At the PBEsol level, Cu_5 cluster on β-Si3N4(10-10) with 4.5 NH2 and 4.5 NH groups per nm² (not reacted with the substrate) (remark: the same calculation in r2SCAN+rVV10 missed its lab check) shows an energy of the heaped or upright form less the flat-lying form of -0.22 eV.

According to detailed balance with unit sticking on optB88-vdW//rev-vdW-DF2, Rh(CH2CHCH2)(CO)2 on Si-terminated RhSi(011) in the MnP structure, indexed with b < a < c (remark: the same calculation in rev-vdW-DF2 missed its lab check on binding energies) has a desorption rate constant at 200 °C, log10(k/s⁻¹) of -8.9, a desorption rate constant at 300 °C, log10(k/s⁻¹) of -4.0 and a desorption rate constant at 400 °C, log10(k/s⁻¹) of -0.5.

At the rev-vdW-DF2 level, the reaction 9/2 Mo(s) + CH3CH2OH(g) → 2 Mo2C(s) + 1/2 MoO2(s) + 3 H2(g) (remark: not checked against measurements) shows an electronic energy of reaction of -1.44 eV, a free energy of reaction, ΔGr, at 200 °C and a partial pressure of 1 bar for each gas of -2.97 eV, a free energy of reaction, ΔGr, at 300 °C and a partial pressure of 1 bar for each gas of -3.15 eV and a free energy of reaction, ΔGr, at 400 °C and a partial pressure of 1 bar for each gas of -3.34 eV.

According to rev-vdW-DF2, dissociation of adsorbed HF into F* and H* on Mo(110) at a F precoverage of 10.7 nm⁻² (slab area 1.12 × 10⁻¹⁴ cm² per cell) (remark: this method missed its lab check on clean surfaces' barriers; the layer has a lower arrangement that the search missed; the layer rearranges into a higher form than its reference, and a lower one may exist) has a ΔEa,app (covered − clean), with gas-phase reference states of 0.18 eV.

According to r2SCAN ΔSCF on r2SCAN+rVV10 geometries, a surface Ti atom (bonded to 5 N, and to N of the adsorbate; 0.2 Å above the adsorbate-free surface's top heavy atom) beside the adsorbed product of the step Hf(NEtMe)4 → Hf(NEtMe)3* + NEtMe* on bare TiN(100) (coverage 0.86 per nm²) (remark: its lab check passed, but had no case like this; the product may have lower forms) has a titanium 2p3/2 core-electron binding energy shift (ΔCEBE) from the same level in the substrate of 0.52 eV, an initial-state term of ΔEB(Ti 2p3/2) relative to the substrate line of 0.53 eV and a final-state component of the Ti 2p3/2 CLS (referenced to the substrate line) of -0.01 eV.

At the r2SCAN+rVV10 level, the ligand transfer F* + SiHCl(CH3)2 → Cl* + SiHF(CH3)2, which hands Cl to a top Hf atom (originally bonded to 5 F and 1 O) on amorphous HfO2 (6.7 F nm⁻²) (periodic surface cell, 1.19 nm² in area) (remark: one patch of a glass that a learned potential made; the surface is metastable, as it has a lower form) shows a Cl-Hf separation at the saddle point (bond formed in the reaction) of 2.55 Å, a Si-F separation at the saddle point (bond formed in the reaction) of 1.87 Å, a r(Si-Cl) at the TS, bond broken of 2.50 Å, a r(F-Hf) at the TS, bond broken of 2.08 Å and a lower limit of the imaginary vibrational frequency at the transition state of 138 1/cm.

According to r2SCAN+rVV10, trisilylamine adsorbed on bare Ir(111) (coverage 0.98 per nm², reacted: split into Si3NH3 (on Ir) and 6 × H (on Ir), 6 Si-H bonds opened) (remark: this method missed its lab check) has a ΔE_ads, reactive, from the gas phase (exothermic < 0) of -7.81 eV.

At the HISS level, N on O's site near the interface of amorphous SiO2 on amorphous InGaZnO4 (model 2) (6.4 Å into the amorphous InGaZnO4 from interface 1) (remark: one site in one model; a metastable level in HSE06; includes a wider rearrangement of the stack; an unsure charge correction; the same calculation in HSE06 missed its lab check) shows a +3/+2 trap level above the valence band edge of amorphous InGaZnO4 of 1.99 eV.

According to ωB97M-V/C-PCM//B3LYP-D4, Si–O bond cleavage in Si(OSiH3)3-OSiH3 (a cluster model of SiO2) by OH⁻ in aqueous solution (3 additional explicit water molecules, 1 M etchant, associative mechanism) (remark: this method missed its lab check) has a ΔG‡ at 25 °C (maximum rise in G from the reactants or any prior minimum) of 53.9 kJ/mol and a common logarithm of the transition-state theory (TST) rate per bond per second in 1 molar etchant at 25 °C of 3.3.

According to harmonic transition-state theory on r2SCAN+rVV10//rev-vdW-DF2, SiF3N(CH3)2* → SiF2N(CH3)2* + F* on the Si-terminated NbSi2(10-12) surface (remark: the same calculation in rev-vdW-DF2 missed its lab check on barriers; the saddle has no imaginary mode on a rigid slab; the surface itself rearranges; DFT didn't follow the whole path) has a log10 of the rate constant of the forward reaction in s⁻¹ at 200 °C of 4.8, a log10 of the rate constant of the forward reaction in s⁻¹ at 300 °C of 5.9, a log10 of the rate constant of the forward reaction in s⁻¹ at 400 °C of 6.7, a lg(k_rev/s⁻¹) at 300 °C, site-normalised, unit coverages of -0.7 and a log10 of the reactive sticking coefficient at 300 °C of -6.5.

According to HSE06 ΔSCF on r2SCAN+rVV10 geometries, an Al atom (in C2H6Al; bonded to 2 C, and to 2 O of the surface) of reacted AlMe3 (split into C2H6Al (on O) and CH3 (on Ga)) on amorphous InGaZnO4 with 6.9 OH groups/nm² (surface coverage 0.86 nm⁻²) (remark: its lab check passed, but had no case like this; one small patch, and a learned potential made the glass; the surface is metastable, as it has a lower form; its calibration, in a metal, may not carry over; other products may be lower) has an EB(Al 2p3/2) (adsorbate-free surface E_vac = 0, calibrated to one experimental line) of 77.82 eV.

At the r2SCAN with HSE06 band edges level, Ni in an interstitial position in cubic boron arsenide (μi = μi(pure element) for every species) (remark: a lower state may be missing; not checked against measurements) shows a formation energy (EF = Eg/2) of 2.67 eV and a preferred defect charge q with the electron chemical potential at mid-gap of 0.00 e.